Simulation summary

| Compound | Symmetry | Functional | Result |
|---|---|---|---|
| BiBaIO6 | P312 | r²SCAN shifted to the HSE06 gap | onset of direct absorption at 1 per μm 4.09 eV; calculated onset above band gap 0.05 eV; onset of direct absorption at 10 per μm 4.27 eV; direct absorption at 589 nm 0.00 per μm; efficiency of an ideal solar cell 0.5 μm thick by direct absorption 0.0 % |
| SnKS4 | P21/c | r²SCAN+rVV10 | electron mass (along b) 1.6 m_e; electron mass (at 6° from the normal to the ab plane) 2.0 m_e; electron mass (at 6° from a) 2.4 m_e |
| Y3Sc5S8 | R-3m | r²SCAN | mean Bader basin volume (Y) 14.7 Å³; mean Bader basin volume (Sc) 11.1 Å³; mean Bader basin volume (S) 25.5 Å³ |
| Au5AgMg4 | P4/mmm | r²SCAN | mean Bader basin volume (Mg) 5.6 Å³; mean Bader basin volume (Ag) 16.5 Å³; mean Bader basin volume (Au) 27.1 Å³ |